| Crystal | System | Theory | N↑ − N↓ summed over all Ir atoms [electrons] | N↑ − N↓ summed over all O atoms [electrons] | N↑ − N↓ summed over all Sn atoms [electrons] |
|---|---|---|---|---|---|
| tetragonal rutile tin dioxide | Ir dopant on a Sn site (IrSn), charge +2, spin 1/2, about D2h symmetry | PBEsol on HSE06 geometries | 0.47 | 0.52 | 0.01 |